Calculated properties

Task: estimate the r2SCAN meta-GGA result for SrCa5O6 (C2/m).
Answer: square root of the per-axis mean-square displacement (MSD) of Sr at 0 K 0.037 Å, square root of the per-axis mean-square displacement (MSD) of Ca at 0 K 0.045 Å and square root of the per-axis mean-square displacement (MSD) of O at 0 K 0.058 Å

Task: estimate the r2SCAN+rVV10 result for the calcium bismuth sulfide CaBi2S4 (Pnma).
Answer: square root of the per-axis mean-square displacement (MSD) of Ca at 0 K 0.055 Å, square root of the per-axis mean-square displacement (MSD) of Bi at 0 K 0.037 Å and square root of the per-axis mean-square displacement (MSD) of S at 0 K 0.055 Å